Calculated properties

Compound, Symmetry, System, Functional, CBM effective mass [m_e]
Ga2AlN3, P3m1, under biaxial strain of +1% in the (0001) plane, DFT (r2SCAN), 0.21